r²SCAN run on Mo (Im-3m, cubic), fully relaxed (110)[1-11] shear deformation finished: distance between the Mo-Mo neighbours that the load stretches most (at 17.5% shear strain) = 2.962 Å, distance between the Mo-Mo neighbours that the load stretches most (at 18.8% shear strain) = 2.980 Å, distance between the Mo-Mo neighbours that the load stretches most (at 21% shear strain) = 3.012 Å, distance between the Mo-Mo neighbours that the load stretches most (at 24.5% shear strain) = 3.054 Å